{"compound": "Y10HfN12 (yttrium hafnium nitride)", "space_group": "No. 8", "method": "r2SCAN", "calculated density [g/cm3]": 6.28, "formation energy with respect to competing phases [meV/atom]": 63, "cohesion energy [eV/atom]": 6.40}
{"compound": "SrLa2O2 (strontium lanthanum oxide)", "space_group": "No. 139", "method": "r2SCAN+rVV10", "calculated density [g/cm3]": 4.08, "cohesion energy [eV/atom]": 5.67}
{"compound": "Nd2Pt2O7 (neodymium platinum oxide)", "space_group": "No. 227", "method": "r2SCAN", "calculated density [g/cm3]": 9.27, "formation energy with respect to competing phases [meV/atom]": -76}
{"compound": "CsAsS", "space_group": "No. 148", "method": "r2SCAN+rVV10", "calculated density [g/cm3]": 3.71, "formation energy with respect to competing phases [meV/atom]": 44, "cohesion energy [eV/atom]": 3.16}
{"compound": "MoGa8In7Ag16Te16Se16", "space_group": "No. 3", "method": "r2SCAN+rVV10", "calculated density [g/cm3]": 5.88, "formation energy with respect to competing phases [meV/atom]": 64, "cohesion energy [eV/atom]": 3.21}
{"compound": "Si3CO4", "space_group": "No. 63", "method": "r2SCAN", "calculated density [g/cm3]": 2.77, "formation energy with respect to competing phases [meV/atom]": 66, "cohesion energy [eV/atom]": 6.40}
{"compound": "Sc2InGe2", "space_group": "P4/mbm", "method": "r2SCAN", "calculated density [g/cm3]": 5.88, "formation energy with respect to competing phases [meV/atom]": 70, "cohesion energy [eV/atom]": 4.29, "DOS(E_F) [per eV per atom]": 0.53}
{"compound": "LiZrTiTaC2S2", "space_group": "R-3m", "method": "r2SCAN", "calculated density [g/cm3]": 6.34, "formation energy with respect to competing phases [meV/atom]": 48, "cohesion energy [eV/atom]": 6.41, "DOS(E_F) [per eV per atom]": 0.19}
{"compound": "Ti2TcFe", "space_group": "P4/mmm", "system": "no spin", "method": "r2SCAN", "calculated density [g/cm3]": 7.52, "cohesion energy [eV/atom]": 5.43, "DOS(E_F) [per eV per atom]": 0.665}
{"compound": "Ag7Te4 (silver telluride)", "space_group": "No. 212", "method": "r2SCAN+rVV10", "calculated density [g/cm3]": 7.89, "formation energy with respect to competing phases [meV/atom]": 74, "cohesion energy [eV/atom]": 2.91, "DOS(E_F) [per eV per atom]": 0.42}
{"compound": "Sr2GeNbO6", "space_group": "No. 225", "method": "r2SCAN", "calculated density [g/cm3]": 5.96, "formation energy with respect to competing phases [meV/atom]": 140, "cohesion energy [eV/atom]": 5.83}
{"compound": "SrB2O4", "space_group": "Pbcn", "method": "r2SCAN", "calculated density [g/cm3]": 3.35, "formation energy with respect to competing phases [meV/atom]": 7, "cohesion energy [eV/atom]": 6.56}
{"compound": "MgSi2O5", "space_group": "No. 13", "method": "r2SCAN", "calculated density [g/cm3]": 2.80, "cohesion energy [eV/atom]": 6.17}
{"compound": "Ba2XeO6", "space_group": "No. 164", "method": "r2SCAN+rVV10", "calculated density [g/cm3]": 6.34, "formation energy with respect to competing phases [meV/atom]": 207, "cohesion energy [eV/atom]": 3.67}
{"compound": "cesium monosilicide", "space_group": "No. 15", "method": "r2SCAN+rVV10", "calculated density [g/cm3]": 3.49, "formation energy with respect to competing phases [meV/atom]": 11, "cohesion energy [eV/atom]": 2.98}
{"compound": "Mg29O28", "space_group": "P4/mmm", "method": "r2SCAN", "calculated density [g/cm3]": 3.16, "cohesion energy [eV/atom]": 5.08}
{"compound": "Ba3Ga3Ge2NbO14", "space_group": "P321", "method": "r2SCAN", "calculated density [g/cm3]": 5.32, "formation energy with respect to competing phases [meV/atom]": -12, "cohesion energy [eV/atom]": 5.53}
{"compound": "Y2ZrRu2Ag2", "space_group": "I4/mmm", "method": "r2SCAN", "calculated density [g/cm3]": 8.34, "formation energy with respect to competing phases [meV/atom]": 37, "cohesion energy [eV/atom]": 5.03, "DOS(E_F) [per eV per atom]": 0.30}
{"compound": "TcBe4Si", "space_group": "F-43m", "method": "r2SCAN", "calculated density [g/cm3]": 4.87, "formation energy with respect to competing phases [meV/atom]": 32, "cohesion energy [eV/atom]": 4.59, "DOS(E_F) [per eV per atom]": 0.36}
{"compound": "TbEr3Br6 (terbium erbium bromide)", "space_group": "No. 10", "method": "r2SCAN+rVV10", "calculated density [g/cm3]": 6.56, "formation energy with respect to competing phases [meV/atom]": -1}
{"compound": "Sc2PdGe6 (scandium palladium germanide)", "space_group": "No. 64", "method": "BEEF-vdW", "calculated density [g/cm3]": 6.09, "DOS(E_F) [per eV per atom]": 0.28}
{"compound": "brownmillerite In2Sr2O5", "method": "r2SCAN", "calculated density [g/cm3]": 5.73, "formation energy with respect to competing phases [meV/atom]": 46, "cohesion energy [eV/atom]": 4.87}
{"compound": "Hf26N35", "space_group": "C2/m", "method": "r2SCAN", "calculated density [g/cm3]": 10.54, "formation energy with respect to competing phases [meV/atom]": 56, "cohesion energy [eV/atom]": 7.27, "DOS(E_F) [per eV per atom]": 0.19}
{"compound": "Si4O7S2", "space_group": "No. 5", "method": "r2SCAN", "calculated density [g/cm3]": 2.23, "cohesion energy [eV/atom]": 5.89}
{"compound": "InSn4Te (indium tin telluride)", "space_group": "No. 166", "method": "r2SCAN", "calculated density [g/cm3]": 5.47, "formation energy with respect to competing phases [meV/atom]": 14, "DOS(E_F) [per eV per atom]": 0.01}
{"compound": "BaMg3Ga2Ge2O10Cl2", "space_group": "C2", "method": "r2SCAN", "calculated density [g/cm3]": 4.39, "formation energy with respect to competing phases [meV/atom]": 35, "cohesion energy [eV/atom]": 5.00}
{"compound": "SbTe3", "space_group": "No. 164", "method": "r2SCAN+rVV10", "calculated density [g/cm3]": 6.55, "formation energy with respect to competing phases [meV/atom]": 66, "cohesion energy [eV/atom]": 2.59, "DOS(E_F) [per eV per atom]": 0.62}
{"compound": "MgPt2Ga", "space_group": "I4/mmm", "method": "r2SCAN", "calculated density [g/cm3]": 13.46, "formation energy with respect to competing phases [meV/atom]": 20, "cohesion energy [eV/atom]": 4.78, "DOS(E_F) [per eV per atom]": 0.20}
{"compound": "Li4Sb (lithium antimonide)", "space_group": "No. 87", "method": "r2SCAN+rVV10", "calculated density [g/cm3]": 2.77, "formation energy with respect to competing phases [meV/atom]": 93, "cohesion energy [eV/atom]": 2.35, "DOS(E_F) [per eV per atom]": 0.27}
{"compound": "MgMoN2", "space_group": "P63/mmc", "method": "r2SCAN+rVV10", "calculated density [g/cm3]": 6.43, "formation energy with respect to competing phases [meV/atom]": -243, "cohesion energy [eV/atom]": 5.48}
{"compound": "Co2IrPd5Pt2", "space_group": "P4/mmm", "method": "r2SCAN", "calculated density [g/cm3]": 14.34, "cohesion energy [eV/atom]": 4.84, "DOS(E_F) [per eV per atom]": 1.13}
{"compound": "NiAlF7 (nickel aluminum fluoride)", "space_group": "No. 4", "method": "r2SCAN+rVV10", "calculated density [g/cm3]": 3.64, "formation energy with respect to competing phases [meV/atom]": 35, "cohesion energy [eV/atom]": 4.25}